Computed values

Calculations on hydrogen interstitial (H_i) in a-In-Ga-Zn-O with In:Ga:Zn = 3:1:2 (averaged over all O with 2 Ga and 1 Zn nearest neighbours) with r2SCAN (remark: a learned potential made the glass; not checked against measurements) yield an energy offset from the mean O site, q = +1 of -0.05 eV.

With r2SCAN, we obtain for H_i defect in amorphous In-Hf oxide, cation ratio In:Hf = 5:1 (averaged over all O with 3 In and 1 Hf nearest neighbours) (remark: a learned potential made the glass; not checked against measurements) an energy offset from the mean O site, q = +1 of 0.11 eV.